bare Ru(0001), reaction Ru(tmm)(CO)3 → Ru(tmm)(CO)2* + CO* (Ru(tmm)(CO)3 = tricarbonyl(trimethylenemethane)ruthenium) at a full inhibitor layer of trimethylamine (bound by NMe3 → C3H8N* + ½ H2; 3.2 per nm²), less one molecule per cell,, 1.57 nm² cell, gas at 10 Pa
functional: transition-state theory on r²SCAN+rVV10
remark: not checked against measurements; from a constrained structure, not a true saddle; the inhibitors move aside, over an unknown barrier; the top may be a constrained point on the way into the layer; with estimated vibrations
lg(r_net / s⁻¹) per site, competing pathways excluded, T = 150 °C: 1.4
lg(r_net / s⁻¹) per site, competing pathways excluded, T = 250 °C: 0.9
lg(r_net / s⁻¹) per site, competing pathways excluded, T = 350 °C: 0.7

organosilicate glass (SiCOH) with two methyl groups to three Si (modelled as Si27C18O45H54), reaction Si-CH3 + H2S → Si-SH + CH4 of one molecule with one Si-CH3 bond, at one 1.84 Å bond picked for a low product, with the attacked Si bonded to 3 O and 1 C, and the leaving C to 3 H and 1 Si at angles of 110°, 111° and 111° to the bond
functional: PBE0-D3(BJ) on r²SCAN+rVV10 geometries
remark: not checked against measurements; the glass is a bond-switching model
E(pre-reaction complex) − E(empty glass) − E(free molecule): -0.40 eV

Al/Zr-terminated L12 Zr3Al(100) with a flat, clean surface, primitive surface cell
functional: LAK + Boltzmann transport
remark: the same calculation in r2SCAN missed its lab check on pure metals
diffuse scattering fraction 1 - p (0 for specular scattering): 0.188
surface-scattering contribution to the resistivity–thickness product per surface, thick-film limit: 5.28 μΩ cm nm
drift-momentum loss fraction 1 − p on electron scattering, as calculated before relaxation (specular = 0): 0.180
slope of film resistivity versus inverse thickness per surface, thick-film limit, if surface scattering were fully diffuse: 28.05 μΩ cm nm

Mo native oxide, modeled as a-MoO3 with 4.1 OH/nm², pyridine adsorbed, 1.46 nm² supercell
functional: r²SCAN+rVV10
remark: one patch of a glass that a learned potential made
shortest adsorbate–surface N–Mo distance (N of the adsorbate, Mo of the surface): 2.28 Å
net molecular charge in the adsorbed state (Bader partitioning): 0.19 e